First-principles data

| Formula | System | Functional | Remark | Result |
|---|---|---|---|---|
| gaseous CoCl(NH2)⁺ | cation of: amidochlorocobalt | ωB97M-V//ωB97X-D3(BJ) | a ground state's spin is unsure | multiplicity of the electronic ground state 5 |
| gaseous GeOI⁺ | rearranged, cation of: iodooxogermanium | ωB97M-V//ωB97X-D3(BJ) | - | multiplicity of the electronic ground state 1 |
| gaseous Ru(dmpd)2 | dmpd: 2,4-dimethylpentadienyl | ωB97M-V//PBE0-D3(BJ) | - | ground-state spin multiplicity (2S+1) 1 |
| gaseous Mo(PH3)⁺ | cation of: (phosphine)molybdenum | ωB97M-V//ωB97X-D3(BJ) | - | multiplicity of the electronic ground state 6 |
| gaseous MoCl4(OtBu)⁺ | rearranged, cation of: (tert-butoxo)tetrachloromolybdenum | ωB97M-V//ωB97X-D3(BJ) | - | multiplicity of the electronic ground state 1 |
| gaseous GeOF⁺ | cation of: fluorooxogermanium | ωB97M-V//ωB97X-D3(BJ) | - | multiplicity of the electronic ground state 1 |
| gaseous Rh(C4H6)⁻ | anion of: (butadiene)rhodium | ωB97M-V//ωB97X-D3(BJ) | a ground state's spin is unsure | multiplicity of the electronic ground state 1 |
| gaseous GeCl2(OiPr)⁺ | cation of: dichloro(isopropoxo)germanium | ωB97M-V//ωB97X-D3(BJ) | the ion is at best metastable | multiplicity of the electronic ground state 1 |
| gaseous RuHCl3⁻ | anion of: trichlorohydridoruthenium | ωB97M-V//ωB97X-D3(BJ) | a ground state's spin is unsure | multiplicity of the electronic ground state 2 |
| gaseous MoOCl(OtBu)⁺ | cation of: (tert-butoxo)chlorooxomolybdenum | ωB97M-V//ωB97X-D3(BJ) | - | multiplicity of the electronic ground state 2 |
| gaseous MoH(NMe2)3 | - | ωB97M-V//PBE0-D3(BJ) | a ground state's spin is unsure | ground-state spin multiplicity (2S+1) 3 |
| gaseous Se(SiH3)⁺ | cation of: (silyl)selenium | ωB97M-V//ωB97X-D3(BJ) | - | multiplicity of the electronic ground state 3 |
| gaseous Re(CO)4 | - | ωB97M-V//PBE0-D3(BJ) | - | ground-state spin multiplicity (2S+1) 2 |
| gaseous RhO⁺ | cation of: rhodium monoxide | ωB97M-V//ωB97X-D3(BJ) | - | multiplicity of the electronic ground state 3 |
| gaseous Rh(hfac)(chd) | chd: 1,3-cyclohexadiene, hfac: hexafluoroacetylacetonato | ωB97M-V//PBE0-D3(BJ) | - | ground-state spin multiplicity (2S+1) 1 |
| gaseous InS⁺ | cation of: indium monosulfide | ωB97M-V//ωB97X-D3(BJ) | - | multiplicity of the electronic ground state 3 |
| gaseous HfO(OH)⁺ | cation of: hydroxooxohafnium | ωB97M-V//ωB97X-D3(BJ) | - | multiplicity of the electronic ground state 1 |
| gaseous SbO | name: antimony monoxide | ωB97M-V//ωB97X-D3(BJ) | - | multiplicity of the electronic ground state 2 |
| gaseous MoOBr⁻ | anion of: bromooxomolybdenum | ωB97M-V//ωB97X-D3(BJ) | a ground state's spin is unsure | multiplicity of the electronic ground state 3 |
| gaseous IrS3⁺ | rearranged, cation of: iridium trisulfide | ωB97M-V//ωB97X-D3(BJ) | spin-contaminated; lacks the spin-orbit correction | multiplicity of the electronic ground state 1 |
| gaseous MoH2 | name: molybdenum dihydride | ωB97M-V//ωB97X-D3(BJ) | - | multiplicity of the electronic ground state 5 |
| gaseous Zr(MeCp)2(OMe)⁻ | anion of: methoxobis(methylcyclopentadienyl)zirconium | ωB97M-V//ωB97X-D3(BJ) | more diffuse functions might bind the anion more | multiplicity of the electronic ground state 1 |
| gaseous HfH(NMe2)2⁻ | anion of: bis(dimethylamido)hydridohafnium | ωB97M-V//ωB97X-D3(BJ) | - | multiplicity of the electronic ground state 1 |
| gaseous NiBr⁻ | anion of: nickel monobromide | ωB97M-V//ωB97X-D3(BJ) | a ground state's spin is unsure | multiplicity of the electronic ground state 3 |